Simulation summary

## orthorhombic Bi<sub>2</sub>S<sub>3</sub>(100)/tetragonal Cu<sub>2</sub>HgGeS<sub>4</sub>(001)
r2SCAN+rVV10 results
work of separation: 0.38 J/m²
shortest distance across: 2.28 Å
interface dipole: -0.47 eV

## CdTe(001) with a LaIr<sub>2</sub> overlayer
r2SCAN with HSE06 band edges results
remark: this method failed its lab check
electron barrier: 0.07 eV
hole barrier: 1.18 eV

## β-Ga<sub>2</sub>O<sub>3</sub>(001) with a Rh<sub>3</sub>Se<sub>8</sub> overlayer
r²SCAN results
interface energy: 1.75 J/m²

## AlN(11−20) with a Pb(111) overlayer
r2SCAN+rVV10 with HSE06 band edges results
electron barrier: 2.74 eV

## tetragonal AgIn<sub>5</sub>Se<sub>8</sub>(001)/cubic ZnRh<sub>2</sub>O<sub>4</sub>(100) heterojunction
r2SCAN+rVV10 with HSE06 band edges results
valence offset (film less substrate): 0.83 eV
conduction offset (film less substrate): -0.93 eV

## P213 RhSi(111) on P63/mmc ScAl3C3(0001)
r2SCAN+rVV10 with HSE06 band edges results
remark: this method failed a lab check: a barrier's change between two metals on one substrate
electron barrier: 0.63 eV
hole barrier: 0.10 eV

## orthorhombic CaSc<sub>2</sub>O<sub>4</sub>(100)/monoclinic Ga<sub>2</sub>O<sub>3</sub>(100) heterojunction
r2SCAN+rVV10 with HSE06 band edges results
valence offset (film less substrate): 0.91 eV
conduction offset (film less substrate): 1.93 eV

## InGaP<sub>2</sub>(001) with an YPt<sub>3</sub> overlayer
r2SCAN with HSE06 band edges results
remark: this method failed its lab check
electron barrier: 0.83 eV
hole barrier: 0.90 eV

## tetragonal NdOBr(001)/trigonal Se(10-10) heterojunction
r2SCAN+rVV10 with HSE06 band edges results
remark: 4f levels left out
valence offset (film less substrate): -2.29 eV
conduction offset (film less substrate): 1.63 eV

## P4/mmm TiAl(101) on P-1 In4Sn3O12(001)
r2SCAN+rVV10 results
remark: this method failed a lab check: work of separation
work of separation: 3.69 J/m²

## orthorhombic Au<sub>2</sub>O<sub>3</sub>(100)/rhombohedral YOF(0001) heterojunction
r2SCAN+rVV10 with HSE06 band edges results
valence offset (film less substrate): 0.09 eV
conduction offset (film less substrate): -4.07 eV

## BiScO<sub>3</sub>/PbZr<sub>x</sub>Sn<sub>1−x</sub>O<sub>3</sub> (x = 0.25) (substrate: KTaO<sub>3</sub>(001))
a dielectric-dependent hybrid + spin-orbit coupling results
hole barrier from the first layer into the second: 0.346 eV
theoretical first layer's gap: 3.525 eV
theoretical second layer's gap: 3.321 eV

## P-43m Cu3VS4(100) on Immm Rb2PtS2(001)
r2SCAN+rVV10 with HSE06 band edges results
valence offset (film less substrate): -0.85 eV
conduction offset (film less substrate): -1.26 eV

## GaN(0001) with a Sc<sub>5</sub>Si<sub>3</sub> overlayer
r²SCAN results
interface energy: -0.49 J/m²

## monoclinic As<sub>2</sub>Te<sub>3</sub>(201)/cubic SrO(100) heterojunction
r2SCAN+rVV10 with HSE06 band edges results
valence offset (film less substrate): 0.63 eV
conduction offset (film less substrate): -3.48 eV

## AlSb/In<sub>x</sub>Ga<sub>1−x</sub>As (x = 0.6875) (substrate: InAs(001))
HSE06 + spin-orbit coupling results
electron barrier from the first layer into the second: -1.340 eV
hole barrier from the first layer into the second: 0.125 eV
theoretical first layer's gap: 1.419 eV
theoretical second layer's gap: 0.205 eV